Simulation summary

monoclinic YCrO4F (space group C2/m, #12), free holes; r²SCAN+SOC (remark: The holes are so heavy that they may hop rather than move in bands, which the calculation assumes); Seebeck coefficient at 600 K (doping 1e+18 per cm³) 808 μV/K; Seebeck coefficient at 600 K (doping 1e+19 per cm³) 610 μV/K; Seebeck coefficient at 600 K (doping 1e+20 per cm³) 411 μV/K; Seebeck coefficient at 600 K (doping 1e+21 per cm³) 208 μV/K
monoclinic C4H6O6Zn (space group P21/c, #14), mobile electrons; r²SCAN+SOC; Seebeck coefficient at 600 K (doping 1e+18 per cm³) -741 μV/K; Seebeck coefficient at 600 K (doping 1e+19 per cm³) -542 μV/K; Seebeck coefficient at 600 K (doping 1e+20 per cm³) -343 μV/K; Seebeck coefficient at 600 K (doping 1e+21 per cm³) -137 μV/K